At the DFT (r2SCAN) level, a Zn atom (bonded to 4 O; 2.61 Å from the defect) at an O vacancy holding two H (charge +2; as one H on metal and a hydroxyl; the missing O was bonded to 4 In; nearest metals In at 1.9 Å, In at 2.2 Å, In at 2.3 Å, In at 2.3 Å and Zn at 3.5 Å) in amorphous ternary oxide containing indium and zinc in a mole ratio of 1 to 1 (remark: such values missed their lab check; a learned potential made the glass) shows a ⁶⁷Zn quadrupolar coupling constant C_Q of -18.8 MHz and a ηQ of 0.62.

At the r2SCAN+rVV10 level, the reaction SiMe2(NMe2)2 → SiMe2(NMe2)* + NMe2* (SiMe2(NMe2)2 = bis(dimethylamino)dimethylsilane) on amorphous Al2O3 with 7.2 OH/nm² (surface cell area 1.11 nm²) (remark: this method missed its lab check on barriers; one patch of a glass that a learned potential made; other bonds change too; the saddle covers only part of the step; the slab has a lower form) shows a reaction barrier from the adsorbed state of 1.68 eV and an ETS relative to the separated reactants of 0.27 eV.

At the HISS level, interstitial oxygen in monoclinic HfO2 (M_tot = 1 μ_B at q = -1, M_tot = 0 μ_B at q = -2) (remark: one charge is never the lowest (negative U); the host also self-traps holes; such barriers missed their lab check, and real ones can be far lower) shows a Marcus barrier height for hole trapping at the defect with charge -2 of 0.07 eV.

At the ωB97M-V/C-PCM//B3LYP-D4 level, the aqueous cleavage of the Si-O bond of SiF2-O in the ring SiF2O(SiH2O)3 (a cluster model of SiO2) by OH⁻ (3 further explicit waters, etchant at 1 mol/L, associative path) (remark: this method missed its lab check; the change with temperature is unreliable) shows a log10(k_Eyring/s⁻¹) per bond at 80 °C with 1 mol/L etchant of 4.0.

At the r2SCAN+rVV10 level, the etch step CH3F(g) → CH3 (on 1 N) + F (on 1 Ga) (CH3F breaking its C-F bond) on bare (10-10) surface of GaN (cell area 0.99 nm²) shows a zero-point energy term ΔZPE in the reaction barrier from the adsorbed state of -0.07 eV, a zero-point energy difference, transition state minus isolated reactants of -0.03 eV, a zero-point contribution to the adsorption energy of the reactant of 0.04 eV and a ΔZPE of reaction, from isolated reactants to product of 0.05 eV.

According to DFT (r2SCAN), substitutional Rh on the Ti site in amorphous TiN (averaged over sites) (remark: not checked against measurements; a learned potential made the glass; sites were chosen for an easy hop of the host's atom) has an E_bind to an adjacent Ti vacancy (> 0 for attraction) of -0.30 eV, a vacancy-mediated migration barrier into an adjacent Ti vacancy of 0.62 eV and a ΔEa vs Ti self-diffusion, vacancy hop (barrier difference − binding) of -0.55 eV.

At the transition-state theory on optB88-vdW//r2SCAN+rVV10 level, the reaction OH* + BuSH → SBu* + H2O (BuSH = butanethiol) on dimerized Si(100)-(2×1) slab bearing one OH per dimer along one side of the row and one H per dimer along the other (1.18 nm² slab cell, gas phase at 10 Pa) (remark: not checked against measurements) shows an EA (Arrhenius) for volatile product desorption at 250 °C of 0.41 eV and a log10[k_des(product) (s⁻¹)] at 250 °C of 12.0.

According to r2SCAN + Boltzmann transport with electron-phonon scattering, L12 Pt3Ag [Pm-3m] (remark: this method missed its lab check on Hall coefficients for a constant mean free path) has an ordinary RH (295 K, B → 0) of -1.89 ×10⁻¹⁰ m³/C and a μ_Hall (T = 295 K, e-ph scattering only) of 21 cm²/Vs.